{"compound": "In3Ni2 (0001) surface", "space_group": "#164", "system": "film thickness 15.9 Å", "method": "DFT-PBE", "remark": "doubtful: it includes the strain energy of another functional's geometry", "surface energy γ [J/m^2]": 1.10}
{"compound": "2H-lanthanum(II) bromide", "space_group": "#194", "system": "2D sheet, 1 layer thick", "method": "PBE+D3", "density of states within about 0.2 eV of the Fermi energy [states/eV per atom]": 1.462}
{"compound": "FeLaSi (100) surface", "space_group": "#129", "system": "film thickness 12.1 Å", "method": "DFT-r2SCAN", "remark": "doubtful", "density of states within about 0.2 eV of the Fermi energy [states/eV per atom]": 0.961}
{"compound": "SnPbSTe (11-20) surface", "space_group": "#160", "system": "film thickness 4.3 Å", "method": "DFT-HSE06", "CBM depth below vacuum [eV]": 3.24}
{"compound": "Hf2GeSiO8", "space_group": "C2/m", "method": "DFT (LDA)", "ΔHf [eV per atom]": -3.07}
{"compound": "NbSiC2 (11-20) surface", "space_group": "#186", "system": "film thickness 6.4 Å", "method": "DFT-PBE", "mean NN distance [Å]": 1.892, "slab thickness between the outermost nuclei [Å]": 4.948, "shortest interatomic distance d_min [Å]": 1.810}
{"compound": "HgZnSe2", "space_group": "P3m1", "system": "(11-20) surface, 4.1 Å film", "method": "DFT-PBEsol", "ionization potential [eV]": 5.80}
{"compound": "Al7P3As4", "space_group": "#5", "system": "Mg_{Al} (site 2 of 4), 1 out of 14", "method": "DFT-PBE", "lattice constant a [Å]": 12.65, "lattice parameter b [Å]": 5.667, "unit-cell edge length c [Å]": 8.927, "mean dopant-site bond length (CN = 4) [Å]": 2.555, "change in cell volume per atom [%]": 1.153}
{"compound": "magnesium metasilicate (11-20) surface", "space_group": "#161", "system": "film thickness 9.8 Å", "observed": "bulk MgSiO3 (enstatite, Pbca): band gap 8.8 eV (300 K, normal-incidence specular reflectance)", "method": "DFT-HSE06", "theoretical bandgap energy [eV]": 5.05}
{"compound": "corundum-type lutetium sesquisulfide (0001) surface", "system": "film thickness 9.0 Å", "method": "DFT-PBE", "CBM depth below vacuum [eV]": 4.59}
{"compound": "PtRhO4", "space_group": "#65", "method": "DFT-PBEsol", "V/N [Å³/atom]": 10.5}
{"compound": "tin(IV) oxide (0001) surface", "space_group": "#154", "system": "film thickness 6.3 Å", "observed": "SnO2 (P42/mnm): ionisation energy 7.9 eV (valence band maximum relative to vacuum)", "method": "DFT-r2SCAN", "ionization potential [eV]": 8.03}
{"compound": "FeHfSi (010) surface", "space_group": "#62", "system": "film thickness 3.9 Å", "method": "DFT-r2SCAN", "remark": "doubtful: it includes the strain energy of another functional's geometry", "surface energy γ [J/m^2]": 2.76}
{"compound": "rock-salt lead monotelluride (001) surface", "system": "film thickness 13.1 Å", "observed": "PbTe (Fm-3m): ionisation energy 5 eV (photoemission threshold)", "method": "DFT-PBE", "ionization potential [eV]": 4.64}
{"compound": "Al2Ga3ScN6", "space_group": "#8", "method": "DFT-PBEsol", "average electron effective mass [m_e]": 0.25}
{"compound": "AgFe3", "space_group": "#221", "method": "DFT-r2SCAN", "remark": "doubtful: it includes the strain energy of another functional's geometry", "ΔE_mix vs. Fm-3m Ag and Fm-3m Fe [meV per atom]": -228.2}